Computed values

| compound | symmetry | system | functional | remark | result |
|---|---|---|---|---|---|
| SrTaF7 | P2_1/m | F vacancy defect (VF), Wyckoff position 2e at (0.65, 0.25, 0.05) | HSE | further charges may be stable | (+/0) charge transition level above the VBM 6.42 eV; (+/0) charge transition level below the CBM 1.42 eV |
| magnesium scandium sulfide thiospinel | - | interstitial Sc (Sc_i) | r2SCAN with HSE06 band edges | further charges may be stable | (3+/2+) charge transition level above the VBM 1.75 eV; (3+/2+) charge transition level below the CBM 0.89 eV; (2+/+) charge transition level above the VBM 2.18 eV; (2+/+) charge transition level below the CBM 0.45 eV |
| Tb3ONSe2 | C2/m | H interstitial defect (H_i) | r2SCAN with HSE06 band edges | 4f levels left out | (+/-) charge transition level above the VBM 2.08 eV; (+/-) charge transition level below the CBM 0.85 eV |
| monoclinic gallium sesquioxide | - | F interstitial defect (F_i) | DD-RSH-CAM | - | (3+/2+) charge transition level above the VBM 1.43 eV; (3+/2+) charge transition level below the CBM 4.30 eV; (2+/+) charge transition level above the VBM 2.19 eV; (2+/+) charge transition level below the CBM 3.54 eV; (+/-) charge transition level above the VBM 3.01 eV; (+/-) charge transition level below the CBM 2.72 eV |
| cubic aluminium antimonide | - | O replacing Sb (OSb) | r2SCAN+rVV10 with HSE06 band edges | further charges may be stable | (+/-) charge transition level above the VBM 0.63 eV; (+/-) charge transition level below the CBM 1.13 eV |
| kesterite-type Cu2ZnGeTe4 | - | Cu vacancy defect (VCu), 2a (0, 0, 0) | HSE | - | (0/-) charge transition level above the VBM 0.02 eV; (0/-) charge transition level below the CBM 0.53 eV |
| InAlN2 | Pna21 | Al vacancy | HSE | further charges may be stable | (-/2-) charge transition level above the VBM 2.17 eV; (-/2-) charge transition level below the CBM 0.61 eV; (2-/3-) charge transition level above the VBM 2.67 eV; (2-/3-) charge transition level below the CBM 0.11 eV |
| TlDySe2 | R-3m | F replacing Se (FSe) | r2SCAN+rVV10 with HSE06 band edges | 4f levels left out | (+/0) charge transition level above the VBM 1.26 eV; (+/0) charge transition level below the CBM 0.44 eV; (0/-) charge transition level above the VBM 1.54 eV; (0/-) charge transition level below the CBM 0.16 eV |
| Sn2TeS3 | C2/m | H interstitial defect (H_i) | r2SCAN+rVV10 with HSE06 band edges | - | (+/0) charge transition level above the VBM 1.03 eV; (+/0) charge transition level below the CBM 0.03 eV |
| rutile titanium(IV) oxide | P4_2/mnm | Mg–H defect pair (Mg_Ti–H_i) | HSE | sensitive to the host's soft mode; the host may rearrange around Mg_Ti–H_i(+2); the host may rearrange around Mg_Ti–H_i(+1) | (2+/+) charge transition level above the VBM 0.30 eV; (2+/+) charge transition level below the CBM 3.08 eV |
| Rb2AgNbS4 | Fddd | Ba on Rb's site | DD-RSH-CAM | further charges may be stable | (+/0) charge transition level above the VBM 3.12 eV; (+/0) charge transition level below the CBM 1.10 eV |
| barium hexafluorohafnate | Cmme | interstitial F (F_i) | HSE | - | (+/0) charge transition level above the VBM 0.94 eV; (+/0) charge transition level below the CBM 8.59 eV; (0/-) charge transition level above the VBM 2.36 eV; (0/-) charge transition level below the CBM 7.16 eV |